Calculated properties

According to ωB97X-D3(BJ), the gas-phase protonolysis TS for Al(CH₃)₃ + H₂O₂ → Al(CH₃)₂(OOH) + CH₄ (on the singlet potential energy surface) has an Al-C distance (breaking bond) of 2.12 Å, a Mayer bond index of the breaking Al···C bond of 0.69, a H-O distance (breaking bond) of 1.17 Å, a Mayer bond index of the breaking H···O bond of 0.51, a bond-forming Al···O distance of 1.96 Å and a Mayer bond order (MBO) of the Al–O bond being formed of 0.52.